- AlBN₂ [R3m], 5 GPa: DFT-HSE06 theoretical lowest direct bandgap 5.207 eV
- Ga₂InN₃ [Imm2], under biaxial strain of +1% in the (100) plane: DFT-r2SCAN volume 12.9 Å^3/atom
- SnZn₂La₂ [Immm]: DFT-r2SCAN DOS near EF (about ±0.2 eV) 0.921 states/eV per atom, directionally averaged bare plasma frequency 3.763 eV, ρ0λ averaged over transport directions 13.69 10⁻¹⁶ Ω m²
- LiCo₅ [P4/mmm]: PET-OMat-S (machine-learned potential) volume 11.3 Å^3/atom
- Pd₂RhSc [P4/mmm]: SevenNet-0 (machine-learned potential) (remark: without LO-TO splitting) highest phonon wavenumber at q = 0 (without LO–TO splitting) 172 1/cm
- CsNaHgS2 [I-4m2]: DFT-PBEsol heat of formation -0.82 eV/atom
- KAsF₆ (potassium hexafluoroarsenate) [R3̄], with the lattice vectors of KPF₆: HSE06+BSE EB of the lowest-lying direct exciton 3.545 eV, excitation energy of the lowest-lying bright excitonic state 5.917 eV, index of refraction n at a wavelength of 589 nm accounting for electron-hole attraction 1.497
- Ga₂Ag₂SSe₃ [C2], ε_biax = +1.6% in the (001) plane, all other strains zero: DFT-PBEsol strain energy 4.921 meV atom⁻¹, ⟨σ∥⟩ (tension positive) 2.061 GPa